We ran DFT (PBEsol) on Mg at the Σ3 (111)[1-10] symmetric tilt grain boundary in fcc Cu (one solute atom per 0.66 nm²) (remark: only its sign in r2SCAN was checked against measurements) and found that its effect of solute on work of separation, per solute atom, Rice-Wang (positive = cohesion-enhancing, negative = embrittling), ground-state solute site on either fracture surface is -0.63 eV. When Mn at the Σ3 (110) twist grain boundary in bcc Mo (one solute atom per 0.84 nm²) is calculated with DFT (PBEsol) (remark: only its sign in r2SCAN was checked against measurements), the effect of solute on work of separation, per solute atom, Rice-Wang (positive = cohesion-enhancing, negative = embrittling), ground-state solute site on either fracture surface is -0.17 eV. When hcp Ru (11-22)[1-100] symmetric tilt grain boundary containing B (one solute atom per 0.95 nm²) is calculated with RPBE (remark: only its sign in r2SCAN was checked against measurements), the effect of solute on work of separation, per solute atom, Rice-Wang (positive = cohesion-enhancing, negative = embrittling), ground-state solute site on either fracture surface is -0.29 eV.